* ZnTe:Ga (F-43m, [Ga] = 1.1×10²¹ cm⁻³, 6.25% of the Zn sublattice), neutral dopants in a periodic supercell, lattice constants fixed at the undoped r2SCAN+rVV10 values, without SOC: HSE06 on r2SCAN geometries (remark: not checked against measurements; its carriers are neither clearly free nor bound) energy of the conduction valley at L relative to the band edge (undoped host) 0.398 eV